According to PET-OMat-S (machine-learned potential), rhombohedral ScAuTe2 (scandium gold telluride) (R-3m, No. 166) has a Hill shear modulus of 10.24 GPa, a VRH Young's modulus of 28.26 GPa, a stiffness matrix element C11 of 42.04 GPa, a stiffness matrix element C12 of 19.53 GPa, a stiffness matrix element C13 of 38.10 GPa and a stiffness matrix element C33 of 158.2 GPa.

According to PET-OMAD-S (machine-learned potential), La3LuS4TeSe (P1) has a Hill shear modulus of 12.95 GPa, a VRH Young's modulus of 35.18 GPa, an ω_max(Γ) of the simulation cell of 277.5 cm-1, a ΔE_mix vs. C2/m Lu4S4TeSe and C2/m La4S4TeSe of 7.419 meV/atom, a Poisson's ratio (Hill) of 0.358 and a longitudinal wave speed c_L in a polycrystal of 3.488 km/s.

At the PET-OMat-S (machine-learned potential) level, W2Co3Al (Cmmm) shows a Hill shear modulus of 90.26 GPa, a VRH Young's modulus of 240.0 GPa, a Poisson's ratio (Hill) of 0.330, a longitudinal wave speed c_L in a polycrystal of 5.339 km/s, a shear sound speed (polycrystalline) of 2.692 km/s and a θ_D from the mean sound velocity of 385.2 K.

At the PET-OMat-S+D3(BJ) (machine-learned potential) level, orthorhombic BaSrBiInS5 (Cmc21, No. 36) shows a Hill shear modulus of 22.69 GPa, a VRH Young's modulus of 58.33 GPa, an ω_max(Γ) of the simulation cell of 343.8 cm-1, a ΔE_mix vs. Cmc21 Ba2BiInS5 and Cmc21 Sr2BiInS5 of 1.243 meV/atom, a Poisson's ratio (Hill) of 0.285 and a longitudinal wave speed c_L in a polycrystal of 3.859 km/s.